First-principles data

monoclinic NiAl5 (C2/m) | r²SCAN-L | density of states within about 0.2 eV of the Fermi level: 0.383 states/eV per atom
tetragonal TiPt5P (P4/mmm), +1.5% shear, axes [110] and [001] | DFT (LDA) | calculated band gap: 0.00 eV